Within DFT-r2SCAN, tetragonal Tm2Ge2O7 (remark: without LO-TO splitting) is found to have a highest optical phonon frequency at Γ of 900 cm⁻¹.

orthorhombic Tm(OH)2Cl (Pnma, #62) was studied in r2SCAN+rVV10 (remark: without LO-TO splitting), where its highest optical phonon frequency at Γ equals 3707 cm⁻¹.

Within r2SCAN+U, cordylite-(Ce) NaBaCe2(CO3)4F (remark: without LO-TO splitting) is found to have a highest optical phonon frequency at Γ of 1491 cm⁻¹.

Within DFT-r2SCAN, monoclinic Ag2PdF5 (C2/c, #15) (remark: without LO-TO splitting) is found to have a highest optical phonon frequency at Γ of 531 cm⁻¹.

Within r2SCAN+rVV10, NaCl-type CsH (remark: without LO-TO splitting) is found to have a highest optical phonon frequency at Γ of 438 cm⁻¹.

hexagonal Tb3Mn3Ga2Si (P-62m, #189) was studied in DFT-r2SCAN (remark: without LO-TO splitting), where its highest optical phonon frequency at Γ equals 286 cm⁻¹.

Within r2SCAN+rVV10, orthorhombic Cs3FeS3 (Cmce, #64) (remark: has imaginary modes; without LO-TO splitting) is found to have a highest optical phonon frequency at Γ of 364 cm⁻¹.

Within DFT-r2SCAN, orthorhombic SrSi2O5 (Cmce, #64) (remark: without LO-TO splitting) is found to have a highest optical phonon frequency at Γ of 1124 cm⁻¹.

Within DFT-r2SCAN, wurtzite-derived Zn3MoN4 (remark: without LO-TO splitting) is found to have a highest optical phonon frequency at Γ of 848 cm⁻¹.

monoclinic SrAgZnF6 (C2/c, #15) was studied in DFT-r2SCAN (remark: without LO-TO splitting), where its highest optical phonon frequency at Γ equals 456 cm⁻¹.

cubic Cs2NaMoBr6 (Fm-3m, #225) was studied in r2SCAN+U+rVV10 (remark: without LO-TO splitting), where its highest optical phonon frequency at Γ equals 229 cm⁻¹.

CaSc2S4 (Pnma) was studied in DFT-r2SCAN (remark: without LO-TO splitting), where its highest optical phonon frequency at Γ equals 396 cm⁻¹.

Within DFT-r2SCAN, orthorhombic Nd2Cu2Cd (Cmmm, #65) (remark: without LO-TO splitting) is found to have a highest optical phonon frequency at Γ of 187 cm⁻¹.

Li2PtH6 (Fm-3m) was studied in DFT-r2SCAN (remark: without LO-TO splitting), where its highest optical phonon frequency at Γ equals 2213 cm⁻¹.

Within r2SCAN+rVV10, ZnBeTe2 (I-42d) (remark: without LO-TO splitting) is found to have a highest optical phonon frequency at Γ of 473 cm⁻¹.

AgInAl4Te8 (C2) was studied in r2SCAN+rVV10 (remark: without LO-TO splitting), where its highest optical phonon frequency at Γ equals 345 cm⁻¹.

trigonal AgMgIrF6 (P-31c, #163) was studied in DFT-r2SCAN (remark: without LO-TO splitting), where its highest optical phonon frequency at Γ equals 551 cm⁻¹.

hexagonal Sc3O (P6322, #182) was studied in DFT-r2SCAN (remark: has imaginary modes; without LO-TO splitting), where its highest optical phonon frequency at Γ equals 366 cm⁻¹.

tetragonal ZnMnAl4Se8 (P-4, #81) was studied in r2SCAN+rVV10 (remark: without LO-TO splitting), where its highest optical phonon frequency at Γ equals 395 cm⁻¹.

orthorhombic Hg2InCl (Cmcm, #63) was studied in r2SCAN+rVV10 (remark: has imaginary modes; without LO-TO splitting), where its highest optical phonon frequency at Γ equals 139 cm⁻¹.

Within DFT-r2SCAN, monoclinic Y2O(CN2)2 (C2/c, #15) (remark: without LO-TO splitting) is found to have a highest optical phonon frequency at Γ of 2079 cm⁻¹.

Within DFT-r2SCAN, tetragonal Ni4Pt (I4/m, #87) (remark: without LO-TO splitting) is found to have a highest optical phonon frequency at Γ of 255 cm⁻¹.

monoclinic SrHfF6 (P21/c, #14) was studied in DFT-r2SCAN (remark: without LO-TO splitting), where its highest optical phonon frequency at Γ equals 609 cm⁻¹.

Within DFT-r2SCAN, orthorhombic MgPd3O6 (Cmmm, #65) (remark: without LO-TO splitting) is found to have a highest optical phonon frequency at Γ of 729 cm⁻¹.